Relaxed structures from a DFT study of N on Si's site at the Si core of the basal 30° Shockley partial in SiC (P63mc)

They can include metastable forms and reference structures, such as a clean host or a free molecule. Learned potentials proposed many of the starting structures, and made any amorphous part.

The defect in the dipole's cell (C448NSi447, charge +1), relaxed in r2SCAN:
896
Lattice="19.1785 -20.1684 -0.681 18.2296 20.1684 0.7312 0 0 12.3107" pbc="T T T"
C 20.725 -0.31 0.016
Si 11.87 0.264 0.047
Si 20.826 -2.198 0.135
C 15.401 -0.33 0.088
C 17.265 -17.957 0.193
Si 20.833 -17.332 0.195
C 20.885 -15.442 0.249
C 20.902 -5.349 0.243
Si 19.109 -4.728 0.23
C 19.061 -2.832 0.16
C 24.439 -2.795 0.183
Si 15.495 -2.219 0.194
Si 26.212 -2.153 0.203
C 15.55 -15.435 0.288
Si 19.113 -14.808 0.26
C 19.14 -12.913 0.291
C 24.501 -12.925 0.314
Si 15.585 -12.288 0.326
Si 20.925 -12.288 0.292
C 15.592 -10.405 0.326
C 20.933 -10.396 0.303
Si 17.369 -9.771 0.302
Si 22.715 -9.76 0.324
C 17.363 -7.879 0.285
C 22.709 -7.855 0.319
Si 15.583 -7.262 0.299
Si 20.92 -7.242 0.284
C 15.565 -5.376 0.272
Si 13.783 -4.757 0.312
Si 24.475 -4.696 0.276
C 13.746 -2.864 0.276
Si 10.251 -2.319 0.337
C 13.804 -12.907 0.366
C 10.257 -10.399 0.429
C 26.288 -10.401 0.384
Si 12.036 -9.778 0.377
Si 28.071 -9.768 0.45
C 12.033 -7.896 0.357
Si 10.253 -7.288 0.418
Si 26.285 -7.214 0.39
C 10.25 -5.416 0.422
C 26.281 -5.3 0.356
C 28.067 -7.853 0.476
Si 8.479 -4.786 0.496
Si 29.888 -4.69 0.545
C 8.486 -2.908 0.535
C 31.666 -5.342 0.595
C 29.919 -2.776 0.61
Si 4.996 -2.222 0.65
Si 8.666 0.247 0.591
C 3.217 -2.845 0.665
Si 31.738 -2.193 0.692
C 5.07 -0.328 0.748
Si 3.321 0.312 0.777
Si 35.411 0.322 0.84
C 31.831 -0.296 0.853
Si 30.11 0.38 0.928
C 3.422 2.203 0.873
Si 7.049 2.787 0.938
C 8.847 2.115 0.989
C 30.21 2.254 1.027
Si 33.74 2.847 0.965
C 7.089 4.686 0.996
Si 5.302 5.338 0.964
Si 7.112 7.861 1.04
Si 10.698 5.297 1.122
Si 32.019 5.375 1.073
C 10.69 7.213 1.123
Si 28.492 2.941 1.159
C 28.479 4.792 1.178
Si 26.709 5.41 1.243
C 26.709 7.285 1.233
Si 12.473 7.853 1.205
Si 28.486 7.898 1.176
C 12.464 9.756 1.215
Si 24.927 10.396 1.229
C 24.929 12.277 1.224
Si 12.47 12.926 1.246
C 24.987 2.256 1.307
C 12.499 4.684 1.258
C 23.184 4.751 1.322
Si 16.078 5.35 1.328
Si 21.403 5.374 1.344
C 16.053 7.247 1.284
C 21.386 7.264 1.31
Si 17.828 7.877 1.304
Si 23.156 7.892 1.286
C 17.818 9.766 1.292
C 23.151 9.771 1.267
Si 14.248 10.391 1.261
Si 19.596 10.399 1.292
C 14.25 12.295 1.281
C 19.602 12.293 1.299
Si 17.826 12.915 1.308
Si 23.158 12.907 1.27
C 17.85 14.806 1.338
C 23.173 14.79 1.3
Si 16.079 15.439 1.337
Si 21.409 15.431 1.336
Si 25.103 0.378 1.444
C 14.344 2.189 1.423
C 19.711 2.216 1.429
Si 12.525 2.786 1.354
Si 17.92 2.838 1.428
Si 23.215 2.869 1.371
C 17.868 4.726 1.359
C 16.126 17.335 1.399
Si 17.918 17.964 1.416
C 23.38 -0.29 1.538
Si 19.816 0.322 1.537
C 17.992 19.859 1.496
C 18.069 -0.321 1.576
Si 14.456 0.298 1.601
C 19.927 -17.959 1.72
Si 18.165 -17.328 1.74
C 16.4 -2.846 1.732
C 21.745 -2.815 1.696
Si 18.156 -2.209 1.687
Si 23.515 -2.172 1.689
C 12.666 -0.352 1.694
C 18.213 -15.439 1.794
Si 16.446 -14.804 1.826
Si 21.792 -14.814 1.797
C 21.818 -12.915 1.828
Si 18.252 -12.289 1.835
C 18.26 -10.401 1.84
Si 20.039 -9.766 1.838
C 14.694 -7.883 1.847
C 20.032 -7.869 1.825
Si 18.249 -7.252 1.817
C 18.229 -5.363 1.78
C 23.59 -5.32 1.823
Si 16.444 -4.739 1.793
Si 21.788 -4.712 1.776
C 27.197 -2.734 1.803
Si 12.831 -2.235 1.807
C 16.47 -12.913 1.856
Si 12.922 -12.28 1.916
Si 23.606 -12.293 1.85
C 12.925 -10.404 1.907
C 23.61 -10.394 1.869
Si 14.701 -9.773 1.868
Si 25.394 -9.759 1.913
C 25.389 -7.844 1.92
Si 12.913 -7.268 1.884
Si 23.601 -7.224 1.863
C 12.895 -5.382 1.867
Si 11.114 -4.76 1.944
Si 27.191 -4.664 1.901
Si 9.364 -9.779 1.976
C 9.362 -7.904 1.962
Si 7.589 -7.278 2.022
Si 28.966 -7.224 2.032
C 7.598 -5.403 2.045
C 28.973 -5.313 2.048
C 11.069 -2.833 1.951
Si 5.838 -4.751 2.105
Si 7.665 -2.26 2.117
Si 28.984 -2.117 2.131
Si 32.578 -4.719 2.157
C 5.875 -2.857 2.163
C 32.622 -2.82 2.224
Si 2.345 -2.209 2.215
C 7.825 -0.368 2.195
Si 34.424 -2.201 2.264
C 2.413 -0.314 2.293
Si 0.661 0.319 2.316
Si 6.023 0.287 2.277
N 27.601 0.592 2.327
C 34.499 -0.305 2.365
C 29.006 -0.155 2.442
Si 32.741 0.334 2.405
C 6.124 2.175 2.444
Si 4.342 2.82 2.429
C 32.839 2.22 2.499
C 4.393 4.714 2.487
Si 9.781 2.727 2.619
Si 31.096 2.867 2.575
C 9.792 4.646 2.625
C 31.123 4.748 2.618
Si 8.001 5.309 2.559
C 8.008 7.223 2.584
C 27.615 2.14 2.66
Si 29.367 5.402 2.698
C 29.373 7.279 2.705
Si 9.793 7.85 2.652
C 9.787 9.758 2.679
Si 11.569 10.393 2.744
Si 25.853 2.868 2.816
C 25.847 4.749 2.795
Si 13.396 5.329 2.799
Si 24.061 5.38 2.845
C 13.376 7.232 2.76
C 24.051 7.267 2.821
Si 15.154 7.867 2.81
Si 20.494 7.885 2.847
Si 25.819 7.897 2.778
C 15.143 9.762 2.806
C 20.486 9.77 2.83
C 25.816 9.77 2.759
Si 16.925 10.395 2.828
Si 22.262 10.401 2.81
C 11.568 12.304 2.77
C 16.929 12.293 2.842
C 22.267 12.288 2.811
Si 15.151 12.917 2.829
Si 20.495 12.915 2.839
C 26.243 -0.145 2.914
C 11.608 2.135 2.896
C 22.362 2.232 2.932
C 15.193 4.714 2.868
C 20.53 4.736 2.894
Si 18.746 5.362 2.89
C 18.722 7.255 2.85
C 15.174 14.811 2.86
C 20.515 14.801 2.869
Si 18.747 15.436 2.887
C 18.79 17.33 2.944
Si 22.464 0.341 3.048
C 17.042 2.206 2.976
Si 15.241 2.824 2.95
Si 20.578 2.849 2.954
C 15.41 -0.334 3.132
C 20.718 -0.308 3.094
Si 17.155 0.311 3.089
C 19.06 -2.831 3.239
Si 20.824 -2.195 3.213
C 17.264 -17.957 3.269
Si 20.834 -17.333 3.271
C 20.886 -15.442 3.327
Si 19.113 -14.808 3.338
C 15.565 -5.377 3.346
C 20.902 -5.348 3.321
Si 19.108 -4.727 3.308
C 13.746 -2.868 3.333
C 24.488 -2.739 3.257
Si 15.496 -2.223 3.258
Si 26.296 -2.08 3.273
Si 11.794 0.254 3.295
C 15.55 -15.435 3.364
C 13.805 -12.908 3.443
C 19.14 -12.913 3.369
C 24.499 -12.922 3.391
Si 15.585 -12.288 3.402
Si 20.926 -12.288 3.369
C 15.591 -10.405 3.4
C 20.932 -10.396 3.38
Si 17.369 -9.772 3.379
Si 22.715 -9.761 3.401
C 12.033 -7.897 3.434
C 17.363 -7.879 3.36
C 22.708 -7.857 3.394
Si 15.583 -7.262 3.376
Si 20.92 -7.241 3.362
C 26.289 -5.295 3.434
Si 13.784 -4.759 3.384
Si 24.498 -4.67 3.353
C 10.255 -10.398 3.505
C 26.288 -10.401 3.461
Si 12.035 -9.779 3.453
Si 28.071 -9.767 3.527
Si 10.253 -7.289 3.486
Si 26.287 -7.211 3.468
C 10.248 -5.419 3.492
C 28.068 -7.851 3.552
Si 8.476 -4.792 3.584
Si 29.886 -4.68 3.613
C 8.474 -2.918 3.646
Si 10.23 -2.317 3.598
C 31.663 -5.337 3.671
C 3.217 -2.844 3.737
C 29.911 -2.758 3.668
Si 4.998 -2.222 3.719
Si 31.73 -2.18 3.762
C 5.079 -0.327 3.792
Si 3.325 0.312 3.834
Si 8.594 0.262 3.841
C 31.787 -0.286 3.905
Si 35.411 0.322 3.913
C 3.425 2.202 3.948
Si 30.018 0.376 4.004
Si 7.035 2.803 4.023
Si 33.737 2.847 4.041
Si 5.299 5.344 4.043
C 8.812 2.138 4.085
C 30.197 2.242 4.114
C 7.082 4.696 4.075
Si 32.018 5.374 4.15
Si 7.111 7.861 4.118
C 10.219 -0.507 4.16
Si 28.457 2.855 4.223
C 28.466 4.747 4.223
Si 10.7 5.297 4.196
C 10.691 7.213 4.199
Si 28.483 7.898 4.249
C 12.504 4.688 4.33
Si 26.709 5.398 4.318
C 26.709 7.278 4.308
Si 12.473 7.853 4.283
C 12.464 9.756 4.293
C 23.151 9.771 4.342
Si 14.247 10.392 4.338
Si 24.927 10.397 4.305
C 24.929 12.278 4.3
Si 12.469 12.929 4.324
Si 23.158 12.908 4.345
C 25.007 2.268 4.394
Si 12.539 2.796 4.425
Si 23.226 2.868 4.449
C 17.867 4.725 4.437
C 23.187 4.75 4.4
Si 16.077 5.349 4.406
Si 21.406 5.374 4.419
C 16.053 7.246 4.361
C 21.386 7.263 4.387
Si 17.828 7.877 4.382
Si 23.156 7.892 4.361
C 17.818 9.766 4.37
Si 19.596 10.399 4.37
C 14.249 12.296 4.358
C 19.602 12.292 4.377
Si 17.826 12.916 4.385
C 17.849 14.806 4.416
C 23.173 14.791 4.373
Si 16.078 15.439 4.414
Si 21.409 15.431 4.411
Si 25.178 0.398 4.497
C 14.36 2.191 4.495
C 19.71 2.216 4.508
Si 17.918 2.836 4.506
C 16.125 17.335 4.474
Si 17.917 17.964 4.493
C 23.414 -0.277 4.57
Si 19.807 0.322 4.614
C 17.991 19.859 4.573
C 18.052 -0.319 4.655
Si 14.541 0.297 4.663
C 19.929 -17.96 4.797
Si 18.164 -17.33 4.817
Si 21.792 -4.71 4.849
C 16.389 -2.842 4.81
C 21.753 -2.81 4.766
Si 18.149 -2.208 4.764
Si 23.526 -2.161 4.759
C 12.851 -0.367 4.751
C 18.212 -15.44 4.872
Si 16.445 -14.805 4.903
Si 21.788 -14.811 4.876
C 16.468 -12.913 4.934
C 21.817 -12.912 4.906
Si 18.251 -12.289 4.913
Si 23.606 -12.293 4.929
C 18.259 -10.401 4.918
C 23.61 -10.394 4.946
Si 14.705 -9.78 4.945
Si 20.039 -9.766 4.916
C 14.705 -7.897 4.925
C 20.031 -7.869 4.901
Si 18.247 -7.252 4.894
Si 23.602 -7.224 4.933
C 12.929 -5.421 4.944
C 18.226 -5.362 4.858
C 23.593 -5.321 4.887
Si 16.439 -4.738 4.871
C 27.208 -2.721 4.896
Si 12.876 -2.262 4.881
Si 12.919 -12.282 4.99
C 12.925 -10.404 4.985
Si 25.394 -9.758 4.99
C 9.365 -7.896 5.041
C 25.39 -7.843 4.996
Si 12.93 -7.288 4.961
Si 11.155 -4.839 5.018
Si 27.193 -4.654 4.979
C 11.169 -3.01 5.02
Si 9.366 -9.776 5.053
Si 7.588 -7.28 5.101
Si 28.968 -7.22 5.108
C 7.59 -5.408 5.125
C 28.977 -5.308 5.123
Si 5.828 -4.757 5.183
Si 32.578 -4.719 5.232
C 5.842 -2.871 5.242
Si 7.601 -2.252 5.199
Si 29.022 -2.139 5.228
C 32.622 -2.819 5.293
Si 2.351 -2.209 5.292
Si 34.423 -2.2 5.337
C 7.613 -0.358 5.295
C 2.431 -0.313 5.369
C 34.498 -0.304 5.429
Si 0.667 0.318 5.392
Si 5.927 0.303 5.368
C 29.148 -0.258 5.535
Si 32.74 0.334 5.459
C 6.099 2.188 5.525
Si 4.332 2.832 5.51
C 32.837 2.22 5.571
Si 31.091 2.865 5.646
C 4.387 4.721 5.565
Si 8.003 5.311 5.636
Si 9.8 2.74 5.687
C 9.797 4.653 5.702
C 31.12 4.747 5.691
C 8.008 7.223 5.662
Si 9.793 7.849 5.73
C 27.585 2.358 5.792
Si 29.361 5.395 5.755
C 13.375 7.23 5.838
C 29.37 7.275 5.771
C 9.788 9.758 5.756
C 25.817 9.773 5.835
Si 11.57 10.394 5.822
C 11.569 12.305 5.848
C 10.245 -0.516 5.9
Si 25.838 2.933 5.909
C 15.192 4.713 5.948
C 25.821 4.794 5.88
Si 13.394 5.326 5.88
Si 24.05 5.4 5.925
C 18.723 7.255 5.927
C 24.042 7.281 5.9
Si 15.154 7.866 5.888
Si 20.494 7.885 5.924
Si 25.817 7.899 5.853
C 15.143 9.761 5.883
C 20.487 9.77 5.907
Si 16.925 10.395 5.906
Si 22.263 10.401 5.886
C 16.929 12.293 5.919
C 22.268 12.29 5.888
Si 15.151 12.917 5.907
Si 20.495 12.915 5.916
C 15.173 14.811 5.937
C 20.516 14.802 5.947
C 11.639 2.154 5.956
C 22.369 2.231 6.008
Si 15.238 2.823 6.031
Si 20.582 2.848 6.03
C 20.532 4.735 5.971
Si 18.747 5.361 5.967
Si 18.748 15.437 5.964
C 18.793 17.332 6.021
C 25.957 -0.287 6.054
Si 22.48 0.341 6.109
C 17.04 2.206 6.058
C 15.402 -0.33 6.243
C 20.729 -0.309 6.16
Si 11.87 0.264 6.202
Si 17.152 0.312 6.187
Si 27.588 0.548 6.169
C 17.261 -17.958 6.346
C 19.062 -2.831 6.312
C 24.44 -2.796 6.339
Si 15.496 -2.219 6.348
Si 20.828 -2.197 6.286
Si 20.832 -17.332 6.35
C 15.546 -15.437 6.441
C 20.885 -15.442 6.404
Si 19.112 -14.809 6.416
C 19.139 -12.913 6.447
Si 20.925 -12.288 6.447
C 17.363 -7.879 6.439
Si 20.92 -7.242 6.437
C 15.565 -5.376 6.427
C 20.903 -5.349 6.394
Si 19.11 -4.727 6.383
Si 24.477 -4.693 6.432
C 13.746 -2.864 6.431
Si 26.213 -2.14 6.353
C 13.801 -12.907 6.52
C 24.501 -12.925 6.469
Si 15.583 -12.289 6.481
C 15.591 -10.406 6.481
C 20.932 -10.396 6.457
C 26.289 -10.4 6.538
Si 12.036 -9.778 6.532
Si 17.369 -9.772 6.457
Si 22.715 -9.76 6.477
C 12.033 -7.897 6.512
C 22.709 -7.856 6.469
Si 15.583 -7.262 6.454
Si 26.287 -7.21 6.545
C 26.284 -5.294 6.511
Si 13.783 -4.757 6.467
Si 10.251 -2.319 6.492
C 10.258 -10.4 6.582
Si 28.072 -9.766 6.604
C 28.069 -7.85 6.629
Si 10.253 -7.288 6.573
C 10.25 -5.416 6.577
C 31.672 -5.346 6.749
Si 8.479 -4.786 6.651
Si 29.896 -4.697 6.696
C 8.487 -2.908 6.691
Si 8.666 0.247 6.747
C 3.216 -2.845 6.82
C 29.938 -2.797 6.757
Si 4.996 -2.222 6.805
Si 31.75 -2.191 6.843
C 5.069 -0.328 6.903
Si 3.32 0.312 6.932
C 31.87 -0.296 6.993
Si 35.405 0.322 6.988
C 3.421 2.203 7.028
Si 30.14 0.346 7.075
C 8.847 2.115 7.144
Si 7.049 2.787 7.093
Si 33.734 2.844 7.116
Si 5.303 5.339 7.119
C 30.198 2.241 7.188
C 7.089 4.686 7.151
Si 32.013 5.374 7.226
Si 7.112 7.861 7.195
Si 28.479 2.968 7.306
C 28.485 4.818 7.321
Si 10.699 5.297 7.277
C 10.69 7.213 7.279
Si 28.486 7.896 7.327
C 12.499 4.684 7.414
Si 26.707 5.42 7.398
C 16.054 7.247 7.438
C 26.706 7.293 7.388
Si 12.473 7.853 7.36
Si 23.153 7.897 7.44
C 12.465 9.756 7.37
C 17.818 9.766 7.447
C 23.15 9.775 7.421
Si 14.249 10.391 7.416
Si 19.596 10.4 7.447
Si 24.927 10.397 7.383
C 14.252 12.293 7.436
C 24.929 12.277 7.378
Si 12.473 12.925 7.402
Si 23.158 12.907 7.425
C 25.002 2.251 7.476
Si 12.526 2.785 7.509
Si 23.225 2.867 7.53
C 17.869 4.726 7.514
C 23.184 4.752 7.479
Si 16.079 5.35 7.483
Si 21.404 5.374 7.499
C 21.385 7.264 7.465
Si 17.828 7.877 7.459
C 19.602 12.293 7.454
Si 17.826 12.916 7.463
C 17.849 14.806 7.493
C 23.173 14.79 7.455
Si 16.077 15.44 7.491
Si 21.408 15.431 7.491
Si 25.076 0.353 7.599
C 14.344 2.189 7.578
C 19.714 2.216 7.584
Si 17.922 2.837 7.583
C 16.122 17.337 7.551
Si 17.916 17.964 7.569
C 17.988 19.86 7.647
C 18.072 -0.321 7.73
C 23.352 -0.297 7.684
Si 19.821 0.321 7.689
C 21.737 -2.821 7.849
Si 18.157 -2.21 7.84
Si 23.505 -2.183 7.843
C 12.667 -0.352 7.85
Si 14.457 0.298 7.756
C 19.925 -17.96 7.875
Si 18.162 -17.33 7.894
C 18.211 -15.44 7.949
C 18.23 -5.363 7.934
Si 16.444 -4.739 7.947
Si 21.785 -4.717 7.929
C 16.4 -2.846 7.887
Si 16.444 -14.806 7.98
Si 21.791 -14.815 7.953
C 16.468 -12.914 8.011
C 21.818 -12.915 7.984
Si 18.251 -12.289 7.99
Si 23.606 -12.293 8.005
C 18.259 -10.401 7.995
C 23.61 -10.394 8.023
Si 14.702 -9.773 8.023
Si 20.039 -9.767 7.993
C 14.695 -7.883 8.003
C 20.033 -7.87 7.978
Si 12.914 -7.268 8.039
Si 18.249 -7.252 7.971
Si 23.599 -7.23 8.014
C 12.896 -5.381 8.022
C 23.585 -5.332 7.972
C 27.208 -2.719 7.971
Si 12.831 -2.235 7.963
Si 12.922 -12.278 8.071
C 12.926 -10.402 8.063
Si 9.365 -9.78 8.13
Si 25.394 -9.759 8.068
C 9.363 -7.904 8.117
C 25.39 -7.845 8.073
Si 11.114 -4.76 8.099
Si 27.193 -4.656 8.057
C 11.069 -2.833 8.106
Si 7.59 -7.279 8.177
Si 28.967 -7.224 8.187
C 7.597 -5.403 8.2
C 28.976 -5.314 8.204
Si 5.838 -4.751 8.26
Si 32.58 -4.722 8.313
C 5.874 -2.857 8.318
Si 7.664 -2.26 8.272
Si 29.049 -2.161 8.299
C 32.626 -2.823 8.382
Si 2.343 -2.209 8.37
Si 34.427 -2.201 8.42
C 7.824 -0.368 8.35
C 2.411 -0.313 8.447
Si 6.023 0.287 8.432
C 34.51 -0.306 8.521
Si 0.657 0.319 8.47
Si 27.634 0.548 8.522
C 29.269 -0.293 8.623
Si 32.757 0.33 8.558
C 6.123 2.175 8.6
Si 4.342 2.82 8.585
C 4.393 4.714 8.642
C 32.84 2.218 8.654
Si 31.093 2.862 8.724
Si 8.001 5.309 8.714
C 8.008 7.223 8.739
Si 9.781 2.727 8.775
C 9.792 4.646 8.78
C 31.121 4.746 8.774
Si 9.793 7.85 8.807
C 9.787 9.758 8.833
C 27.619 2.365 8.876
Si 29.368 5.412 8.853
C 13.376 7.232 8.915
C 29.373 7.287 8.862
Si 25.816 7.902 8.933
C 25.816 9.774 8.915
Si 11.57 10.393 8.9
C 11.57 12.303 8.926
Si 25.852 2.921 8.984
C 15.193 4.714 9.023
C 20.53 4.735 9.05
C 25.827 4.789 8.955
Si 13.396 5.329 8.954
Si 18.746 5.361 9.046
Si 24.053 5.399 9.001
C 18.722 7.255 9.006
C 24.043 7.28 8.977
Si 15.155 7.866 8.966
Si 20.493 7.885 9.002
C 15.144 9.76 8.961
C 20.486 9.77 8.985
Si 16.925 10.395 8.984
Si 22.262 10.402 8.965
C 16.931 12.292 8.997
C 22.267 12.29 8.966
Si 15.152 12.916 8.985
Si 20.494 12.915 8.994
C 15.175 14.81 9.016
C 20.514 14.802 9.025
Si 18.746 15.436 9.042
C 11.609 2.135 9.051
C 17.043 2.206 9.131
C 22.363 2.229 9.089
Si 15.242 2.824 9.105
Si 20.579 2.848 9.109
C 18.788 17.331 9.099
C 26.058 -0.25 9.161
Si 17.158 0.31 9.244
Si 22.458 0.336 9.206
C 15.411 -0.335 9.287
C 20.714 -0.311 9.253
C 17.265 -17.958 9.426
Si 20.833 -17.333 9.426
C 19.057 -2.833 9.394
C 24.451 -2.788 9.415
Si 15.496 -2.223 9.413
Si 20.82 -2.2 9.368
Si 26.234 -2.124 9.434
C 15.549 -15.436 9.52
C 20.885 -15.442 9.481
Si 19.112 -14.809 9.492
C 19.139 -12.914 9.524
C 24.499 -12.922 9.546
Si 20.925 -12.289 9.524
C 20.932 -10.397 9.535
Si 17.369 -9.772 9.535
C 17.364 -7.879 9.516
C 22.707 -7.86 9.549
Si 15.584 -7.262 9.531
Si 20.919 -7.244 9.517
C 15.566 -5.376 9.501
C 20.9 -5.352 9.476
Si 13.785 -4.759 9.539
Si 19.107 -4.728 9.463
Si 24.48 -4.692 9.508
C 13.747 -2.868 9.488
Si 11.794 0.254 9.45
C 13.804 -12.906 9.599
Si 15.585 -12.288 9.557
C 15.592 -10.405 9.556
C 26.288 -10.401 9.616
Si 12.037 -9.777 9.608
Si 22.714 -9.763 9.556
C 12.034 -7.896 9.589
Si 10.253 -7.289 9.641
Si 26.286 -7.213 9.622
C 10.248 -5.419 9.647
C 26.284 -5.298 9.587
C 10.257 -10.396 9.663
Si 28.071 -9.768 9.682
C 28.068 -7.852 9.708
Si 8.476 -4.792 9.74
C 31.67 -5.348 9.829
Si 29.893 -4.701 9.779
C 8.474 -2.918 9.801
C 29.931 -2.8 9.849
Si 10.23 -2.317 9.753
C 3.216 -2.844 9.891
Si 4.997 -2.222 9.874
Si 31.745 -2.189 9.929
C 5.078 -0.327 9.947
Si 3.324 0.312 9.989
Si 8.593 0.262 9.996
C 31.849 -0.293 10.094
Si 35.413 0.321 10.073
C 3.424 2.202 10.103
Si 30.103 0.358 10.163
C 8.812 2.138 10.24
Si 7.035 2.803 10.178
Si 33.739 2.846 10.195
C 7.081 4.696 10.23
Si 5.299 5.344 10.198
C 10.219 -0.507 10.315
C 30.205 2.238 10.274
Si 32.018 5.376 10.303
Si 7.111 7.861 10.273
Si 28.481 2.92 10.393
C 28.48 4.788 10.411
Si 10.7 5.297 10.351
C 10.691 7.213 10.355
Si 12.473 7.853 10.438
Si 28.486 7.901 10.409
C 12.465 9.755 10.448
C 12.504 4.689 10.485
Si 26.709 5.414 10.475
C 16.053 7.246 10.517
C 21.385 7.265 10.543
C 26.709 7.289 10.466
Si 17.828 7.877 10.538
Si 23.153 7.897 10.517
C 17.818 9.766 10.525
C 23.15 9.775 10.499
Si 14.249 10.39 10.494
Si 19.596 10.399 10.526
Si 24.927 10.398 10.461
C 14.252 12.293 10.514
C 19.602 12.293 10.533
C 24.929 12.279 10.456
Si 12.472 12.923 10.479
Si 17.826 12.915 10.541
Si 23.158 12.908 10.501
C 23.173 14.791 10.529
C 14.361 2.191 10.65
C 25.006 2.263 10.552
Si 12.539 2.796 10.581
Si 23.224 2.869 10.605
C 17.867 4.725 10.592
C 23.184 4.753 10.556
Si 16.077 5.349 10.561
Si 21.404 5.374 10.576
C 17.85 14.806 10.572
Si 16.079 15.438 10.571
Si 21.408 15.431 10.567
C 16.125 17.335 10.633
Si 17.918 17.963 10.65
Si 25.125 0.378 10.663
C 19.708 2.215 10.663
Si 17.917 2.835 10.661
C 17.992 19.859 10.731
C 18.052 -0.32 10.813
C 23.386 -0.289 10.756
Si 14.541 0.297 10.818
Si 19.806 0.321 10.773
C 21.741 -2.818 10.925
Si 18.149 -2.209 10.92
Si 23.51 -2.178 10.916
C 12.851 -0.367 10.906
C 19.929 -17.96 10.953
Si 18.165 -17.33 10.973
C 18.213 -15.44 11.027
Si 21.788 -14.811 11.031
Si 18.247 -7.252 11.05
C 18.226 -5.363 11.014
C 23.586 -5.332 11.048
Si 16.439 -4.738 11.026
Si 21.787 -4.716 11.006
C 16.389 -2.842 10.967
Si 12.876 -2.262 11.036
Si 16.446 -14.805 11.058
C 16.469 -12.913 11.089
C 21.816 -12.913 11.062
Si 12.922 -12.279 11.149
Si 18.251 -12.289 11.068
Si 23.605 -12.293 11.084
C 12.927 -10.402 11.141
C 18.259 -10.401 11.073
C 23.61 -10.394 11.102
Si 14.707 -9.779 11.1
Si 20.039 -9.767 11.071
Si 25.394 -9.76 11.146
C 14.706 -7.896 11.08
C 20.032 -7.87 11.058
Si 12.93 -7.288 11.117
Si 23.599 -7.23 11.091
C 12.929 -5.421 11.1
Si 27.187 -4.663 11.134
C 27.193 -2.73 11.051
Si 9.366 -9.774 11.21
C 9.365 -7.895 11.196
C 25.389 -7.846 11.151
Si 11.155 -4.839 11.173
C 11.169 -3.01 11.175
Si 7.588 -7.28 11.257
Si 28.966 -7.225 11.266
C 7.59 -5.407 11.281
C 28.972 -5.316 11.284
Si 5.828 -4.757 11.338
Si 32.58 -4.722 11.391
C 5.842 -2.87 11.398
Si 7.601 -2.252 11.354
Si 2.352 -2.209 11.448
Si 29.012 -2.158 11.375
C 32.626 -2.824 11.461
Si 34.427 -2.202 11.499
C 7.613 -0.358 11.45
C 2.432 -0.313 11.525
Si 0.669 0.318 11.549
Si 5.927 0.303 11.523
C 34.508 -0.306 11.602
Si 32.756 0.332 11.633
C 29.13 -0.255 11.685
C 6.099 2.189 11.68
C 32.846 2.219 11.733
Si 4.332 2.832 11.665
C 4.386 4.721 11.72
Si 9.8 2.74 11.842
Si 31.105 2.871 11.796
C 31.126 4.75 11.85
Si 8.002 5.31 11.791
C 8.008 7.223 11.817
C 9.797 4.653 11.857
Si 29.37 5.407 11.927
C 29.373 7.282 11.939
Si 9.793 7.849 11.885
C 9.787 9.757 11.911
C 27.588 2.336 11.968
C 25.825 4.792 12.034
Si 13.394 5.326 12.036
C 13.375 7.23 11.994
Si 15.154 7.866 12.044
Si 25.818 7.901 12.011
C 15.143 9.76 12.039
C 25.817 9.774 11.992
Si 11.569 10.393 11.978
Si 22.263 10.401 12.043
C 11.569 12.303 12.004
C 22.268 12.29 12.045
C 10.245 -0.516 12.055
C 11.639 2.154 12.111
Si 25.828 2.932 12.065
C 15.191 4.713 12.104
C 20.531 4.736 12.127
Si 18.746 5.362 12.123
Si 24.05 5.4 12.078
C 18.723 7.255 12.083
C 24.044 7.28 12.054
Si 20.494 7.885 12.08
C 20.487 9.77 12.063
Si 16.925 10.395 12.062
C 16.93 12.292 12.075
Si 15.151 12.916 12.062
Si 20.495 12.915 12.072
C 15.175 14.809 12.094
C 20.516 14.802 12.102
Si 18.748 15.436 12.12
C 25.993 -0.279 12.248
Si 27.586 0.546 12.242
C 17.039 2.206 12.213
C 22.362 2.23 12.163
Si 15.238 2.823 12.186
Si 20.578 2.848 12.185
C 18.794 17.332 12.178
Si 17.151 0.312 12.343
Si 22.472 0.34 12.277
